According to harmonic transition-state theory on optB88-vdW//rev-vdW-DF2, Ru(acac)2(CO)2* ⟶ Ru(acac)2(CO)* + CO* over Ru(0001) at a precoverage of 15.7 Zn nm⁻² (1.59 nm² cell, acac: acetylacetonate) (remark: the same calculation in rev-vdW-DF2 missed its lab check on clean surfaces' barriers; may be too fast, as any rise to the separated fragments isn't counted) has a log10(kf/s⁻¹) at 200 °C of -5.0, a log10(kf/s⁻¹) at 300 °C of -2.0, a log10(kf/s⁻¹) at 400 °C of 0.1 and a base-10 logarithm of the reactive sticking coefficient at 300 °C of -15.0.
According to harmonic transition-state theory on optB88-vdW//rev-vdW-DF2, the ALD surface step MoF6* + Al* → MoF5* + AlF* on Mo(321) with 5.4 nm⁻² of preadsorbed Al (supercell area of 1.11 nm²) (remark: the same calculation in rev-vdW-DF2 missed its lab check on clean surfaces' barriers; a lower minimum lies just before the saddle; may be too fast, as any rise to the separated fragments isn't counted; further bonds break past the saddle) has a base-10 logarithm of the per-site forward rate constant in s⁻¹ at 200 °C and unit coverages of 11.1, a base-10 logarithm of the per-site forward rate constant in s⁻¹ at 300 °C and unit coverages of 11.4 and a base-10 logarithm of the per-site forward rate constant in s⁻¹ at 400 °C and unit coverages of 11.7.
At the harmonic transition-state theory on rev-vdW-DF2 level, the reaction Rh(acac)(cod)* → Rh(acac)* + cod* on Rh(111) precovered with 5.1 O per nm² (1.57 nm² cell, acac: acetylacetonate, cod: 1,5-cyclooctadiene) (remark: this method missed its lab check on clean surfaces' barriers; the barrier may be far too high, as the path may not begin at the reactant's lowest pose; only an estimate, as no saddle converged; may be too fast, as any rise to the separated fragments isn't counted) shows a log10(kf/s⁻¹) at 200 °C of -7.2, a log10(kf/s⁻¹) at 300 °C of -3.4 and a log10(kf/s⁻¹) at 400 °C of -0.8.
According to harmonic transition-state theory on r2SCAN+rVV10//rev-vdW-DF2, the loss of one F atom from adsorbed CF3C(O)O to the Ir(100) surface, leaving CF2C(O)O* and F* (remark: the same calculation in rev-vdW-DF2 missed its lab check on barriers) has a log10(kf/s⁻¹) at 200 °C of -1.0, a log10(kf/s⁻¹) at 300 °C of 1.4, a log10(kf/s⁻¹) at 400 °C of 3.2 and a lg(k_rev/s⁻¹) at 300 °C, site-normalised, unit coverages of -0.7.